Calculated properties

* substitutional Cl on Si sites at the (111) twin boundary of MnP-type NiSi, solute coverage of one atom per 1.14 nm²: GGA-PBEsol (remark: not checked against measurements) segregation energy from a substitutional site in bulk NiSi (negative if bound) (most stable site) -0.61 eV